* La₂Pd₃InSn₄ in P4̄m2, tetragonal, V_Pd⁰ defect (5-fold site), 30-atom supercell: r2SCAN meta-GGA mean outward shift of the defect site's first shell of neighbours -0.343 Å, largest shift of a host atom 1.347 Å
* CdZn4S5 in Cm, neutral Cd-on-Zn antisite (site 1 of 4), 30-atom cell: HSE06 hybrid DFT mean outward shift of the defect site's first shell of neighbours 0.150 Å, largest shift of a host atom 0.156 Å
* Sc₃AsTe₃ in P2₁/m, monoclinic, V_As⁰ defect, 28-atom supercell: r2SCAN meta-GGA mean outward shift of the defect site's first shell of neighbours 0.092 Å, largest shift of a host atom 0.163 Å
* Sr5Au2Sn5 in C2/m, neutral Sr vacancy (next to 1 Au, 8 Sn and 5 Sr), 36-atom cell: r2SCAN meta-GGA mean outward shift of the defect site's first shell of neighbours -0.112 Å, largest shift of a host atom 0.484 Å
* Ti2Pt3Pd3 in P63/mmc, neutral Pt vacancy, 48-atom cell: r2SCAN meta-GGA mean outward shift of the defect site's first shell of neighbours -0.054 Å, largest shift of a host atom 0.094 Å
* Zr₂RhNiCu₂In₂ in P4̄m2, tetragonal, V_Zr⁰ defect, 32-atom supercell: r2SCAN meta-GGA mean outward shift of the defect site's first shell of neighbours -0.305 Å, largest shift of a host atom 1.171 Å
* CaMgAl₄ in F4̄3m, cubic, Mg_Al⁰ defect, 48-atom supercell: r2SCAN meta-GGA mean outward shift of the defect site's first shell of neighbours 0.062 Å, largest shift of a host atom 0.088 Å
* Sc₃In₂GaN₆ in Amm2, orthorhombic, V_N⁰ defect (site 6 of 6), 24-atom supercell: DFT (PBEsol) mean outward shift of the defect site's first shell of neighbours 0.027 Å, largest shift of a host atom 0.177 Å
* HfTi₄S₁₀ in P3̄m1, trigonal, V_S⁰ defect (site 3 of 5), 45-atom supercell: r2SCAN+D3(BJ) mean outward shift of the defect site's first shell of neighbours 0.325 Å, largest shift of a host atom 0.349 Å
* Zn₁₀STe₉ in P1, triclinic, V_Te⁰ defect (site 5 of 9), 40-atom supercell: HSE06 hybrid DFT mean outward shift of the defect site's first shell of neighbours -0.108 Å, largest shift of a host atom 0.912 Å
* Nb₂Al in I4/mcm, tetragonal, V_Al⁰ defect, 24-atom supercell: r2SCAN meta-GGA mean outward shift of the defect site's first shell of neighbours -0.090 Å, largest shift of a host atom 0.117 Å
* Mg₅Sc₃ in Cmmm, orthorhombic, V_Sc⁰ defect (14-fold site), 32-atom supercell: r2SCAN meta-GGA mean outward shift of the defect site's first shell of neighbours -0.045 Å, largest shift of a host atom 0.268 Å
* Ru₃IrCu₂Al₆ in P4/mmm, tetragonal, V_Ru⁰ defect (14-fold site), 48-atom supercell: r2SCAN meta-GGA mean outward shift of the defect site's first shell of neighbours -0.003 Å, largest shift of a host atom 0.048 Å
* RhCu₂Zn₅ in C2/m, monoclinic, V_Zn⁰ defect (next to 4 Rh and 8 Zn), 32-atom supercell: r2SCAN meta-GGA mean outward shift of the defect site's first shell of neighbours -0.054 Å, largest shift of a host atom 0.168 Å
* Ni₃CuAl₄ in Pmmm, orthorhombic, V_Al⁰ defect (next to 4 Cu and 4 Ni), 32-atom supercell: r2SCAN meta-GGA mean outward shift of the defect site's first shell of neighbours -0.122 Å, largest shift of a host atom 0.248 Å
* K₄MnBr₆ in R3̄c, rhombohedral, V_K⁰ defect (6-fold site), 44-atom supercell: r2SCAN meta-GGA mean outward shift of the defect site's first shell of neighbours 0.006 Å, largest shift of a host atom 0.120 Å
* Ir₃Al₄ in R3̄m, rhombohedral, V_Al⁰ defect (11-fold site), 28-atom supercell: r2SCAN meta-GGA mean outward shift of the defect site's first shell of neighbours -0.009 Å, largest shift of a host atom 0.093 Å
* Ba₈Rh₃Ag in R3̄m, rhombohedral, V_Ba⁰ defect (next to 1 Ag and 2 Rh), 24-atom supercell: r2SCAN meta-GGA mean outward shift of the defect site's first shell of neighbours -1.114 Å, largest shift of a host atom 3.561 Å
* Co₃Ni₅ in P2/m, monoclinic, V_Ni⁰ defect (site 3 of 3), 32-atom supercell: r2SCAN meta-GGA mean outward shift of the defect site's first shell of neighbours -0.028 Å, largest shift of a host atom 0.045 Å
* Pd₂CuSn in P4/mmm, tetragonal, Cu_Sn⁰ defect, 32-atom supercell: r2SCAN meta-GGA mean outward shift of the defect site's first shell of neighbours -0.059 Å, largest shift of a host atom 0.105 Å
* V₂TaNbO₈ in Immm, orthorhombic, Vac_V⁰ defect, 36-atom supercell: r2SCAN meta-GGA mean outward shift of the defect site's first shell of neighbours 0.198 Å, largest shift of a host atom 0.321 Å
* Ti₈ZnSb₂ in P1̄, triclinic, Zn_Ti⁰ defect (site 1 of 4), 33-atom supercell: r2SCAN meta-GGA mean outward shift of the defect site's first shell of neighbours 0.001 Å, largest shift of a host atom 0.184 Å
* Pt₅Se₈Te₂ in P3m1, trigonal, Pt_Te⁰ defect (site 1 of 2), 45-atom supercell: r2SCAN+D3(BJ) mean outward shift of the defect site's first shell of neighbours -0.149 Å, largest shift of a host atom 0.296 Å
* CsRbMgSn in Amm2, neutral Mg vacancy, 32-atom cell: HSE06 hybrid DFT mean outward shift of the defect site's first shell of neighbours 0.078 Å, largest shift of a host atom 0.127 Å